Computed values

crystal	space group	case	theory	remark	result
NiIn	P6/mmm, No. 191	keeping the CuIn lattice	PET-OMat-S (machine-learned potential)	without LO-TO splitting	ω$_{max}$(Γ) 200 cm⁻¹
TiCuGeSi	P4/nmm, No. 129	-	DFT (PBEsol)	-	second-order elastic constant C$_{33}$ 211.8 GPa; second-order elastic constant C$_{44}$ 105.7 GPa; polycrystalline Poisson's ratio ν (Hill average) 0.232; v$_L$ (polycrystal) 6.374 km s⁻¹; polycrystalline shear wave velocity 3.765 km s⁻¹; Debye temperature from elastic constants 515.0 K